DFT results

TiSi (space group Pnma), S migration by the interstitial mechanism
functional: RPBE on rescaled r2SCAN geometries
remark: not checked against measurements
migration barrier for diffusion along [010] (without zero-point energy): 1.42 eV
migration barrier for diffusion along [010] (with zero-point energy from r2SCAN): 1.41 eV